DFT results

## gas-phase dissociative ionization e⁻ + Si(nPr)F3 → SiF3 + nPr⁺ (rearranged) + 2 e⁻
r2SCAN-D4//ωB97X-D3(BJ) results
remark: not checked against measurements
thermodynamic threshold (T = 0 K): 11.11 eV

## HCOO adsorbed on the Ru(0001) surface with 1.9 preadsorbed EtCp ligands per nm², 1.59 nm² of surface per periodic cell
rev-vdW-DF2 results
remark: this method missed its lab check on clean surfaces; the clean surface's cell may differ in width
ΔE_ads relative to the clean surface (positive = weaker adsorption): -0.16 eV

## one Sb atom replacing one Si atom 4.1 Å under the Si-terminated (10-12) face of NbSi2
RPBE on rescaled rev-vdW-DF2 geometries results
remark: the same calculation in rev-vdW-DF2 missed its lab check on pure metals
formation energy of substitutional Sb at the Si site relative to SbH3(g) − 3/2 H2(g) and Si(s): 0.44 eV

## α-cristobalite SiO2(101) with 2.4 OSiMe3 and 2.4 OH per nm², surface C atom (bonded to 3 H, and to C of the adsorbate; 1.2 Å below the adsorbate-free surface's top heavy atom) beside reacted butanal (turned into C5H11O (with CH3 from the slab, on Si)), coverage 0.61 per nm²
PBEsol ΔSCF on r2SCAN+rVV10 geometries results
remark: its lab check passed, but had no case like this; one of several forms of this termination; other products may be lower
C 1s core-level binding energy (CLBE, from the surface's pre-adsorption vacuum level, aligned to one measured peak): 289.19 eV

## the gas-phase dissociation HfCl3⁻ → HfCl2⁻ + Cl
ωB97M-V//ωB97X-D3(BJ) results
remark: not checked against measurements
0 K dissociation energy: 5.13 eV

## bare (111) surface of Cu2O, ordered monolayer of the amine C6H7N (R-NH2 → RNH2*, R = phenyl), coverage 4.84 molecules nm⁻², 3 per surface cell
r2SCAN+rVV10 on rev-vdW-DF2 geometries results
remark: not checked against measurements; a non-stoichiometric surface may be more stable; not every molecule is bonded to the surface; includes a rearrangement of the surface
grafting energy per molecule from the vapour onto the ungrafted surface (favourable when negative): -1.45 eV

## RuO2 adsorbed on Ru/Si-terminated CsCl-type RuSi(110)
RPBE//rev-vdW-DF2 results
remark: the same calculation in rev-vdW-DF2 missed its lab check; the surface itself rearranges
surface binding energy of the adsorbate, Eb (negative if bound): -3.61 eV
formation energy, ΔE_form, using solid Ru, H2O gas and H2 gas as references: 1.66 eV

## Ir(111) with a quarter monolayer of O adsorbed at fcc hollows in a (2×2) pattern, C atom (in C4F5; bonded to F and 2 C, and to Ir of the surface; one of 2 alike) of reacted hexafluorobutadiene (split into F (on Ir) and C4F5 (on Ir and O)), coverage = 0.98/nm2
RPBE ΔSCF on r2SCAN+rVV10 geometries results
remark: its lab check passed, but had no case like this; other products may be lower
C 1s XPS peak position on a Fermi-referenced binding-energy scale calibrated with one measured line: 285.62 eV

## wurtzite AlN with Dy on 25% of the cation sites, stress-free, one quasi-random Al36Dy12N48 cell
r2SCAN+rVV10 results
CN_eff(Al): 3.9
average first-shell bond length of Al: 1.914 angstrom
CN_eff(Dy): 4.1
average first-shell bond length of Dy: 2.228 angstrom
CN_eff(N): 3.5
average first-shell bond length of N: 1.943 angstrom

## Nb in Im-3m, indium at a substitutional site (In_Nb)
GGA-PBEsol results
remark: this method makes the host too soft in shear; this method missed its lab check
slope of the defect formation energy versus biaxial strain in the (110) plane (tensile positive): -16 meV/%
formation energy change per unit tensile strain under [100] uniaxial stress: -10 meV/%

## the gas-phase reaction HfCpBr3 → HfCpBr2 + Br
a collision-limit estimate on ωB97M-V//PBE0-D3(BJ) results
remark: not checked against measurements
log₁₀ of the upper-bound high-pressure-limit rate coefficient in s⁻¹ at 200 °C: -28.3
log₁₀ of the upper-bound high-pressure-limit rate coefficient in s⁻¹ at 300 °C: -20.4
log₁₀ of the upper-bound high-pressure-limit rate coefficient in s⁻¹ at 400 °C: -14.9

## Ru at a Cu site of the [001] Σ5 (310) symmetric tilt grain boundary in θ-CuAl2, 1 solute atom per 0.91 nm²
RPBE results
remark: not checked against measurements
energy of the solute at its most stable segregation site minus that on a substitutional site in bulk CuAl2: -0.05 eV

## B4 ZnO, sulfur–vacancy complex (S_O–Vac_O), net charge 0 e
r2SCAN meta-GGA results
Bader charge on a single Zn atom at 1.2 Å from the defect centre: 0.79 e
Bader charge on a single Zn atom at 2.0 Å from the defect centre: 1.09 e
O Bader charge (mean of 2 atoms, 2.8 Å from defect centre): -1.26 e
Zn Bader charge (mean of 2 atoms, 2.8 Å from defect centre): 1.19 e
Zn Bader charge (mean of 2 atoms, 2.9 Å from defect centre): 0.93 e
O Bader charge (mean of 2 atoms, 3.5 Å from defect centre): -1.27 e

## ordered Hf0.5Zr0.5O2 in Cmmm, interstitial chromium (Cr_i)
HSE06 hybrid DFT results
remark: a lower state may be missing; this method missed its lab check on levels
free-to-bound emission linewidth at 300 K (hole capture in charge state +2): 0.69 eV

## bare Co(0001) slab, reaction Ru(EtCp)2 → C14H17Ru* + H* (by C-H scission; Ru(EtCp)2 = bis(ethylcyclopentadienyl)ruthenium) at a full inhibitor layer of acetic acid (bound by AcOH → C2H3O2* + ½ H2; 6.8 per nm²), cell footprint 1.47 nm²
optB88-vdW//r2SCAN+rVV10 results
remark: not checked against measurements; the inhibitors move aside, over an unknown barrier
reaction energy to the adsorbed products, relative to the separated reactants: 1.10 eV

## O2_i molecule in a-In-Ga-Zn-O at an In:Ga:Zn atomic ratio of 3:2:1, average over sites adjacent to voids
HISS results
remark: a learned potential made the glass; not checked against measurements, and a related check on crystals missed
effective correlation energy U_eff: 0.33 eV

## reaction of H2O with Si(OH)(OSiH3)3 in water to give SiH3(OH) and Si(OH)2(OSiH3)2, 1 M undissociated species in pure water, implicit solvent only
ωB97M-V/SMD//B3LYP-D4 results
remark: checked against only a few measurements
Gibbs free energy of reaction at 25 °C: 3.9 kJ/mol
electronic reaction energy: 19.4 kJ/mol

## InGaZnO4 with an amorphous structure, Ga atom (bonded to 4 O; 2.65 Å from the defect) at an O vacancy (charge +2; the missing O was bonded to 2 Ga and 1 Zn; nearest metals Zn at 1.9 Å, Ga at 2.1 Å, Ga at 2.7 Å, In at 3.6 Å and Ga at 3.8 Å)
r2SCAN meta-GGA results
remark: such values missed their lab check; a learned potential made the glass; includes a lasting rearrangement of the glass
nuclear quadrupole coupling constant C_Q of ⁷¹Ga: 24.9 MHz
asymmetry ηQ of the quadrupole coupling tensor: 0.76

## amorphous In-Ga-Zn oxide (In:Ga:Zn = 2:1:1), H atom (neighbours Ga at 1.74 Å (which has 4 O), In at 1.89 Å (4 O); nearest O at 2.45 and 2.48 Å; H at 2.11 Å) at an O vacancy holding two H (charge +1; as two H on metals; the missing O was bonded to 1 In, 1 Ga and 2 Zn; nearest metals In at 1.8 Å, Zn at 2.2 Å, Zn at 2.2 Å, Ga at 2.3 Å and Zn at 3.5 Å)
LAK on r2SCAN geometries results
remark: a learned potential made the glass; the structure isn't a minimum in HSE06; this form is never the stable one in HSE06
isotropic hyperfine coupling a_iso(¹H): 371 MHz
¹H hyperfine coupling tensor principal component (smallest in magnitude): 368 MHz
second-strongest principal hyperfine coupling to the hydrogen-1 nucleus: 371 MHz
¹H hyperfine coupling tensor principal component (largest in magnitude): 374 MHz

## wurtzite CoO(0001) with 5.7 bridging OH per nm² (a model of cobalt's native oxide), full inhibitor layer of butylphosphonic acid (bound by BuPO3H2 → PC4H10O3* + H*), 1.40 nm² cell, 2.8 molecules per nm²
r2SCAN+rVV10 results
remark: this method missed its lab check on layers' densities and losses; some protons have moved
reaction energy per molecule, averaged over the layer: -3.17 eV

## overall reaction TiI4(g) + 2 SiH4(g) = TiSi2(s) + 2 H2(g) + 4 HI(g)
ωB97M-V with measured sublimation enthalpies and rev-vdW-DF2's formation energy of the solid results
remark: this method missed its lab check
reaction enthalpy at 298 K: 1.05 eV

## CsCl-type ScAl
RPBE//rev-vdW-DF2 results
ΔfH at T = 298 K within the harmonic approximation: -0.433 eV atom⁻¹

## clean (110) surface of NiAl, surface Al atom (bonded to 6 Ni and 4 Al, and to N of the adsorbate; 0.1 Å above the adsorbate-free surface's top heavy atom; one of 2 alike) beside intact adsorbed NH, coverage = 1.08/nm2
r2SCAN on r2SCAN+rVV10 geometries results
initial-state Bader charge of Al (no core hole): 1.82 e
QTAIM charge of Al in the presence of the core hole, including the hole's charge: 0.60 e

## OH-terminated m-ZrO2(-111) (4.5 bridging OH nm⁻²), C atom (in C2H3O2; bonded to 3 H and C) of reacted acetic acid (split into C2H3O2 (on Zr) and H (on O)), coverage = 0.75/nm2
PBEsol ΔSCF on r2SCAN+rVV10 geometries results
remark: not checked against measurements; other products may be lower
C 1s CLS vs. the C site with 3 H and one C as bonded neighbors in gas-phase AcOH: -1.53 eV

## one Ag adatom on free-standing graphene with an isolated C vacancy at a biaxial tensile strain of 6%
HSE06+rVV10 on r2SCAN+rVV10 geometries results
remark: the same calculation in r2SCAN+rVV10 missed its lab check
binding energy at the most stable site, relative to the free atom (positive = bound): 3.10 eV
energy at the top of the pass-through barrier, relative to the atom far from the sheet: -1.95 eV
energy relative to an adatom on the pristine sheet at its deepest site: -2.88 eV
transition-state energy of through-layer migration, adatom on the pristine layer as reference: -1.73 eV

## zinc blende BAs, substitutional tantalum on the boron site (Ta_B)
HSE06 hybrid DFT results
remark: a charge may not be stable
maximum stable charge state, q_max: 2 e
lower end of the stable charge-state range: -2 e

## process Al(OAc)2(g) + e⁻ → Al(OAc)(g) + OAc⁺(g, rearranged) + 2e⁻
CCSD(T)//ωB97X-D3(BJ) results
remark: not checked against measurements
thermodynamic threshold (T = 0 K): 11.57 eV

## polar Pca2₁ phase of Hf0.5Zr0.5O2 with 6.25 cat.% La and compensating vacancies on 1.56% of O sites, (111)-oriented film at -1% biaxial strain, single Hf15Zr15La2O63 special quasirandom structure, lowest unconstrained polarization-switching path found for 32 formula units
HSE06 on r2SCAN+rVV10 geometries results
calculated band gap Eg (at the transition state): 5.18 eV

## O vacancy in the vicinity of the a-InGa3Zn2O8/a-HfO2 interface, d = 1.0 Å from interface 1 into a-HfO2, local coordination 3 × Hf, EF = EV (a-InGa3Zn2O8), μ ref. O2 molecule
HISS results
remark: one site in one model; not checked against measurements
E_f (q = +1): 2.23 eV
E_f (q = 0): 6.83 eV

## Sn4As3 in R-3m, at the r2SCAN equilibrium geometry
PBEsol + Boltzmann transport with a constant relaxation time results
remark: the same calculation in r2SCAN missed its lab check on Hall coefficients for a constant mean free path; without dispersion, so weakly bound layers or chains may lie too far apart; the mean Hall coefficient's sign depends on the scattering that is assumed
ordinary Hall effect (OHE) coefficient in a weak a-axis magnetic field at 295 K (negative for electrons): -1.83 ×10⁻¹⁰ m³/C
weak-field ordinary Hall constant at 295 K for a c-axis field (positive if hole-like): -3.09 ×10⁻¹⁰ m³/C
direction-averaged ordinary low-field Hall coefficient RH at 295 K (negative for electrons): -2.25 ×10⁻¹⁰ m³/C

## gaseous GaMe2(NC4H8)⁺, doublet, cation of: dimethyl(pyrrolidino)gallium
ωB97X-D3(BJ) results
Hirshfeld partial charge on gallium: 0.64 e
q_Hirshfeld per Me ligand: -0.05 e
Hirshfeld charge on the pyrrolidino ligand: 0.46 e
unpaired spin population on gallium from Hirshfeld analysis: 0.04
Hirshfeld spin population on each methyl ligand: 0
Hirshfeld spin population on the pyrrolidino ligand: 0.97

## MoF3 adsorbate on Mo(321)
rev-vdW-DF2 results
remark: some starts fell apart, so it may be short-lived
nearest-neighbor distance from adsorbate Mo to surface Mo: 2.50 angstrom
shortest F–Mo bond length between adsorbate and surface: 2.06 angstrom
length of the longest Mo-F bond within the adsorbed species: 2.23 angstrom